First-principles data

F-adsorbed Ag(100) (θ = 3.0 F/nm², initially adsorbate-free surface), A = 1.33 nm² per surface cell | r2SCAN+rVV10 (remark: from a provisional projection) | mean ICOHP for F-Ag pairs where the added F binds to 4 Ag: -0.58 eV | mean F-Ag bond order (ICOBI) for added F bonded to 4 Ag: 0.08